r²SCAN run on orthorhombic V3Mo3Si2 in Pmm2 finished: mean ε2 over 800–2500 nm (interband only, no Drude term) = 52
r²SCAN run on cubic ScMgNiRh in F-43m finished: mean ε2 over 800–2500 nm (interband only, no Drude term) = 38